Calculated properties

zinc blende GaN with Nd on 8.33% of the cation sites (stress-free, one quasi-random Ga44Nd4N48 cell) was studied in LDA (remark: not checked against measurements; sensitive to the k-mesh or electronic state), where its energy relative to the wurtzite phase equals 17.9 meV per formula unit.
Within r²SCAN, Dy-doped layered hexagonal GaN (8.33% of cation sites, layers held flat) (zero stress, one Ga$_{44}$Dy$_4$N$_{48}$ special quasirandom structure (SQS)) (remark: not checked against measurements) is found to have an energy relative to the wurtzite phase of 425.7 meV per formula unit.
rock salt AlN with Ga on 8.33% of the cation sites (stress-free, one quasi-random Al44Ga4N48 cell) was studied in GGA-PBEsol (remark: the same calculation in r2SCAN+rVV10 missed its lab check), where its energy relative to the wurtzite phase equals 276.6 meV per formula unit.
Within HSE06 on r2SCAN+rVV10 geometries, zinc blende AlN with compensating vacancies on 2.08% of the cation sites and compensating vacancies on 2.08% of the N sites (stress-free, Al47N47 cell) (remark: not checked against measurements) is found to have an energy relative to the wurtzite phase of 68.4 meV per formula unit.
sphalerite-structure GaN:Sc (37.5 at.% of cations) (zero stress, one Ga$_{30}$Sc$_{18}$N$_{48}$ special quasirandom structure (SQS)) was studied in r²SCAN (remark: not checked against measurements), where its energy relative to the wurtzite phase equals 65.1 meV per formula unit.
Within HSE06 on r2SCAN+rVV10 geometries, rock-salt AlN co-doped with 4.17 at.% Li and 8.33 at.% Ti (cation basis) (zero stress, one Al$_{42}$Ti$_4$Li$_2$N$_{48}$ special quasirandom structure (SQS)) (remark: the same calculation in r2SCAN+rVV10 missed its lab check) is found to have an energy relative to the wurtzite phase of 206.4 meV per formula unit.
Within r2SCAN+rVV10, sphalerite-structure Al$_{0.83}$Sc$_{0.17}$N:In (8.33 at.% of cations) (zero stress, one Al$_{36}$Sc$_8$In$_4$N$_{48}$ special quasirandom structure (SQS)) (remark: not checked against measurements) is found to have an energy relative to the wurtzite phase of 63.4 meV per formula unit.
layered hexagonal (held flat) Al0.67Sc0.33N with compensating vacancies on 2.08% of the cation sites and compensating vacancies on 2.08% of the N sites (zero stress, one Al$_{31}$Sc$_{16}$N$_{47}$ special quasirandom structure (SQS)) was studied in r2SCAN+rVV10 (remark: not checked against measurements), where its energy relative to the wurtzite phase equals 51.9 meV per formula unit.
Sc-substituted GaN (layered hexagonal, no buckling allowed, 25 cation% Sc in total, packed plane by plane into adjoining basal planes) (Ga$_{36}$Sc$_{12}$N$_{48}$ periodic cell, no epitaxial constraint, relaxed lattice) was studied in r2SCAN+rVV10 (remark: not checked against measurements), where its energy relative to the wurtzite phase equals 311.5 meV per formula unit.
layered hexagonal (held flat) Zn0.67Mg0.33O with Sn on 2.08% of the cation sites and compensating vacancies on 2.08% of the cation sites (stress-free, one quasi-random Zn30Mg16SnO48 cell) was studied in LDA (remark: not checked against measurements), where its energy relative to the wurtzite phase equals 19.9 meV per formula unit.
Within HSE06 on r2SCAN+rVV10 geometries, cubic zinc-blende GaN with 4.17% of the cations substituted by Zn and 4.17% by Si (zero stress, one Ga$_{44}$Zn$_2$Si$_2$N$_{48}$ special quasirandom structure (SQS)) (remark: not checked against measurements) is found to have an energy relative to the wurtzite phase of 23.5 meV per formula unit.
Within HSE06 on r2SCAN+rVV10 geometries, cubic zinc-blende GaN with 16.7% of the cations substituted by Ca and 16.7% by Si (zero stress, one Ga$_{32}$Ca$_8$Si$_8$N$_{48}$ special quasirandom structure (SQS)) (remark: not checked against measurements) is found to have an energy relative to the wurtzite phase of 37.0 meV per formula unit.